Simulation summary

Compound; Space group; Case; Theory; Result
Sc1 Si1 Te3; P-31m; H_{i} center; HSE06; "ε(1+/1-) − Ev 0.76 eV; Ec − ε(1+/1-) 0.48 eV"
Ba2 Ga1 In1 O5; Imma; Co_{Ga} center; r2SCAN with HSE06 band edges; "ε(1+/0) − Ev 0.74 eV; Ec − ε(1+/0) 2.17 eV; ε(0/1-) − Ev 2.21 eV; Ec − ε(0/1-) 0.69 eV"